First-principles data

Formula; Symmetry; Case; Functional; Remark; Lowest optical phonon at the zone centre (negative if imaginary) [cm⁻¹]
Mn4Pd; I4/mmm, no. 139; -; PET-OMat-S (machine-learned potential); not the ground state; 109.2
Ag2Ga2SSe3; C2, no. 5; +1.6% (001) biaxial strain, out-of-plane dimension fixed; r²SCAN; -; 27.68
MnAgZnIn; P4mm; -; GGA-PBEsol; doubtful: it relaxed to a cell whose proportions differ from the given one's by over 8%; 77.66
ZrPdTe4; P-3m1; -; PET-OMat-S (machine-learned potential); -; 19.01